{"compound": "orthorhombic iron oxychloride", "space_group": "#59", "method": "r2SCAN meta-GGA", "aggregate shear modulus [GPa]": 20.4, "Young's modulus (isotropic average) [GPa]": 50.5, "orientation-averaged Poisson's ratio": 0.236, "elastic stiffness coefficient c11 [GPa]": 145, "elastic stiffness coefficient c12 [GPa]": 52.1, "elastic stiffness coefficient c13 [GPa]": 7.1}